Calculated properties

## Si dangling bond (backed by three C) with P in place of the Si near the interface of nitrided SiO2 on the polar faces of 4H-SiC, 0.7 Å into 4H-SiC from interface 1, Si face (0001) of 4H-SiC against nitrided SiO₂
TASK results
remark: one site in one model; one charge is only metastable; the same calculation in HSE06 missed its lab check
defect level (+2/+1) above EV of 4H-SiC: -0.40 eV